DFT results

crystal, symmetry, functional, remark, electron effective mass [electron masses]
SnInLiTe₃Se, P1, GGA-PBEsol, -, 0.46
RbGaGeCl6, P312, SCAN+rVV10, -, 1.02
Ga₂Al₂In₃SbAs₆, Cm, HSEsol, -, 0.06
AlPdZrLi, F4̄3m, GGA-PBEsol, -, 1.06
SnPtLaLi, F4̄3m, GGA-PBEsol, doubtful, 0.53
Mg₃CdS₃Se, Pmm2, PBEsol+D3(BJ)-ATM, -, 0.22
CdPbBr₂I₂, C2/m, r2SCAN+D3(BJ), doubtful, 0.38
NbIn₃O₄, Imm2, r²SCAN, doubtful, 0.47
LiGaS2, P-4m2, MGGAC, -, 0.29
Cu₂Ba₂SSe₂, C2/m, r²SCAN, doubtful, 0.38
ZnCdBe₂O₄, P3m1, HSE, -, 0.50
MgCrO₄ (magnesium chromate), P2₁/c, r2SCAN+rVV10, -, 4.15
AuMgCsTe₂, Cmme, GGA-PBEsol, -, 0.35
GaIn₂AlTe₂SeS, Cm, r2SCAN+D3(BJ), -, 0.36
PtLaAsO₆, P312, LDA, doubtful, 4.29
GaVO₄ (gallium vanadate), P2/c, OFR2, -, 1.56